First-principles data

| Crystal | Space group | Case | Functional | Remark | Result |
|---|---|---|---|---|---|
| alpha-quartz silica | P3_221 | Sn–O defect pair (Sn_Si–O_i), defect charge +2, C1 point symmetry | HSE06 at r2SCAN's lattice | - | length of the defect's O-O bond 1.201 Å |
| bixbyite In2O3 | Ia-3 | Mo on In's site next to interstitial O, charge +3, C1 symmetry | r2SCAN meta-GGA | the defect has a further local mode, which wasn't calculated | length of the defect's O-O bond 1.447 Å; net μ_spin 0 μB |
| amorphous Al2O3 with a surface fluorine density of 7.2 nm⁻² | - | O atom (bonded to O and Al of the surface) of adsorbed atomic O, adsorbate coverage of 0.90 per nm² | r2SCAN+rVV10 | one small patch, and a learned potential made the glass; the surface is metastable, as it has a lower form; a bond of the surface opens | d(O_ads–O_surf) 1.48 Å; interatomic distance of the O-Al bond (adsorbate to substrate) 1.83 Å; Δz above the uppermost heavy atom of the adsorbate-free surface -2.0 Å |
| baddeleyite-type hafnium oxide | - | O self-interstitial, q = 0, 3-coordinate O site, point group C1 | PBEsol at r2SCAN's lattice | - | length of the defect's O-O bond 1.477 Å |
| bare GaAs(110) | - | O atom (in O2; bonded to O, and to As and Ga of the surface) of reacted O3 (split into O2 (on As and Ga) and O (on Ga)), coverage 0.74 per nm² | r2SCAN+rVV10 | other products may be lower | bond distance R(O–O) 1.50 Å; interatomic distance of the O-As bond (adsorbate to substrate) 1.89 Å; interatomic distance of the O-Ga bond (adsorbate to substrate) 2.00 Å; Δz above the uppermost heavy atom of the adsorbate-free surface 1.0 Å |
| zincite (zinc oxide) | - | O self-interstitial, 0 charge state, slightly distorted from Cs to C1 symmetry | RPBE at r2SCAN's lattice | - | length of the defect's O-O bond 1.473 Å |
| pristine TiN(100) | - | O atom (bonded to O, and to Ti of the surface; one of 2 alike) of intact adsorbed O2, adsorbate coverage of 0.86 per nm² | r2SCAN+rVV10 | - | bond distance R(O–O) 1.41 Å; interatomic distance of the O-Ti bond (adsorbate to substrate) 1.91 Å; Δz above the uppermost heavy atom of the adsorbate-free surface 1.9 Å |
| bare β-Si3N4(0001) | - | O atom (in O2; bonded to O, and to N of the surface) of reacted O3 (split into O (on Si) and O2 (on N and Si)), coverage 0.67 per nm² | r2SCAN+rVV10 | the surface is metastable, as it has a lower form; other products may be lower | bond distance R(O–O) 1.57 Å; interatomic distance of the O-N bond (adsorbate to substrate) 1.39 Å; Δz above the uppermost heavy atom of the adsorbate-free surface 0.8 Å |
| β-Ga2O3 | C2/m | interstitial O next to interstitial O, charge -2, Ci symmetry | HSE06 at r2SCAN's lattice | - | length of the defect's O-O bond 1.392 Å |
| ordered Hf0.5Zr0.5O2 | Pc | Si–O defect pair (Si_Hf–O_i), orthorhombic (polar), alternately stacked (001) planes of Hf and Zr, defect charge 0, C1 point symmetry | RPBE at r2SCAN's lattice | the structure may be metastable in r2SCAN | length of the defect's O-O bond 1.444 Å; mean separation of the defect's silicon atom from 3 neighbouring oxygen atoms 1.783 Å |
| InGaZnO4 | P2/m | interstitial O next to interstitial O, Ga and Zn ordered in rows, charge -2, C1 symmetry | r2SCAN meta-GGA | the structure may be metastable in r2SCAN; may depend on the cell's size and k-points | length of the defect's O-O bond 1.499 Å; average O–Ga distance over 2 Ga neighbors of the defect O atom closest to Ga 1.844 Å; net μ_spin 0 μB |
| Si0.5Ge0.5(100)-(2×1) slab whose dimer atoms each carry one H | - | O atom (in O2; bonded to O, and to Ge of the surface) of reacted O3 (split into O (on Si) and O2 (on Ge and Si)), adsorbate coverage of 0.82 per nm² | r2SCAN+rVV10 | one random arrangement of the alloy; other products may be lower | bond distance R(O–O) 1.46 Å; interatomic distance of the O-Ge bond (adsorbate to substrate) 1.84 Å; Δz above the uppermost heavy atom of the adsorbate-free surface 1.3 Å |